{"formula": "reaction Rh(CH2CHCH2)(CO)2* → Rh(CH2CHCH2)(CO)* + CO* on Si-terminated MnP-type RhSi(011) (axes b < a < c) precovered with 3.8 CH2CHCH2 per nm²", "case": "surface cell area 1.58 nm²", "xc": "rev-vdW-DF2", "remark": "the layer has a lower arrangement that the search missed; the layer rearranges into a higher form than its reference, and a lower one may exist", "d(Rh–C) at the transition state for the bond being cleaved [angstrom]": 3.46, "ν_imag of the transition state (magnitude, slab frozen) [cm^-1]": 122, "q_Bader(ads) at the TS [e]": -1.47, "ZPE(TS) − ZPE(reactant state) [eV]": -0.08}
{"formula": "Rh(CH2CHCH2)(CO)2(ads) → Rh(CH2CHCH2)(CO)(ads) + CO(ads) on RhAl(110) (Al/Rh termination, Al precoverage 15.8 nm⁻²)", "case": "surface cell area 1.01 nm²", "xc": "rev-vdW-DF2", "remark": "the surface itself rearranges", "d(Rh–C) at the transition state for the bond being cleaved [angstrom]": 2.56, "ν_imag of the transition state (magnitude, slab frozen) [cm^-1]": 74, "ZPE(TS) − ZPE(reactant state) [eV]": -0.05}